With transition-state theory on HSE06-D3(BJ)//r2SCAN+rVV10 with a CCSD(T) cluster correction, we obtain for the etch step H2O2(g) → H2O (near the surface, with no covalent bond to it) + O (on its neighbour Si and the site's own Si), with the surface's Si-Si (the named bond) parted (the first reaction of H2O2 near the Si-Si back bond of (*Si)SiF3; once the site has reacted with 2 HF) on Si(100)-(2×1), with one H on each dimer atom (1.18 nm² cell) (remark: r2SCAN+rVV10 missed its lab check on barriers; another bond may react more easily) a log10 r (r in s⁻¹ per free site) from the gas phase at 1 Torr, 25 °C of -9.1, a log10 r (r in s⁻¹ per free site) from the gas phase at 1 Torr, 250 °C of -4.5, a log10 r (r in s⁻¹ per free site) from the gas phase at 1 Torr, 600 °C of -1.9, a log10 of the rate coefficient in s⁻¹ for crossing the activation barrier from the adsorbed state, 25 °C of -3.1, a log10 of the rate coefficient in s⁻¹ for crossing the activation barrier from the adsorbed state, 250 °C of 3.2 and a log10 of the rate coefficient in s⁻¹ for crossing the activation barrier from the adsorbed state, 600 °C of 6.6.
With transition-state theory on HSE06-D3(BJ)//r2SCAN+rVV10, we obtain for the etch step (*O)2SiCl2 + Cl2(g) → (*O)SiCl3 + *OCl (Cl2 breaking the Si-O back bond) on hydroxylated α-quartz SiO2(0001) (9.7 geminal silanols/nm²) (simulation box with 1.44 nm² in-plane area) (remark: r2SCAN+rVV10 missed its lab check on barriers; a lower path may exist) a log₁₀ of the barrier-crossing rate (s⁻¹ per free site) from the gas phase at 25 °C and 1 Torr of -43.3, a log₁₀ of the barrier-crossing rate (s⁻¹ per free site) from the gas phase at 250 °C and 1 Torr of -24.0, a log₁₀ of the barrier-crossing rate (s⁻¹ per free site) from the gas phase at 600 °C and 1 Torr of -13.5, a log₁₀[k(25 °C)/s⁻¹] for reaction from the adsorbed complex of -37.5, a log₁₀[k(250 °C)/s⁻¹] for reaction from the adsorbed complex of -16.6 and a log₁₀[k(600 °C)/s⁻¹] for reaction from the adsorbed complex of -5.5.